We ran DFT-r2SCAN on PuPt2 (Fd-3m) and found that its 6d-projected local density of states at the Fermi level per eV per plutonium atom is 0.33, its 5f-projected local density of states at the Fermi level per eV per plutonium atom is 1.50 and its 5d-projected local density of states at the Fermi level per eV per platinum atom is 0.29.

We ran DFT-r2SCAN on hexagonal Mg₂RhSi₃ (P6₃/mmc, No. 194) and found that its 4d-projected local density of states at the Fermi level per eV per rhodium atom is 0.34 and its 3p-projected local density of states at the Fermi level per eV per silicon atom is 0.15.

When Ce7Rh3 (P63mc) is calculated with DFT-r2SCAN, the 5d-projected local density of states at the Fermi level per eV per cerium atom is 0.79, the 4f-projected local density of states at the Fermi level per eV per cerium atom is 1.45 and the 4d-projected local density of states at the Fermi level per eV per rhodium atom is 0.19.

When Sr5IrAu (C2/c) is calculated with DFT-r2SCAN, the 4d-projected local density of states at the Fermi level per eV per strontium atom is 0.47, the 5d-projected local density of states at the Fermi level per eV per iridium atom is 0.12 and the 5d-projected local density of states at the Fermi level per eV per gold atom is 0.020.

When orthorhombic TaCoNi₂ (Pmmn, No. 59) is calculated with DFT-r2SCAN, the 5d-projected local density of states at the Fermi level per eV per tantalum atom is 0.28, the 3d-projected local density of states at the Fermi level per eV per cobalt atom is 0.50 and the 3d-projected local density of states at the Fermi level per eV per nickel atom is 0.28.

We ran DFT-r2SCAN on monoclinic Ca₂Pt₂ZnIn₃ (Cm, No. 8) and found that its 3d-projected local density of states at the Fermi level per eV per calcium atom is 0.32, its 5d-projected local density of states at the Fermi level per eV per platinum atom is 0.19, its 3d-projected local density of states at the Fermi level per eV per zinc atom is 0.010, its 5s-projected local density of states at the Fermi level per eV per indium atom is 0.059 and its 5p-projected local density of states at the Fermi level per eV per indium atom is 0.52.

We ran DFT-r2SCAN on cubic FeIrCuGa (F4̄3m, No. 216) and found that its 3d-projected local density of states at the Fermi level per eV per iron atom is 0.81, its 5d-projected local density of states at the Fermi level per eV per iridium atom is 0.48, its 3d-projected local density of states at the Fermi level per eV per copper atom is 0.19, its 4s-projected local density of states at the Fermi level per eV per gallium atom is 0.030 and its 4p-projected local density of states at the Fermi level per eV per gallium atom is 0.32.

When C14 TiCr₂ (P6₃/mmc, No. 194) is calculated with DFT-r2SCAN, the 3d-projected local density of states at the Fermi level per eV per titanium atom is 0.27 and the 3d-projected local density of states at the Fermi level per eV per chromium atom is 0.58.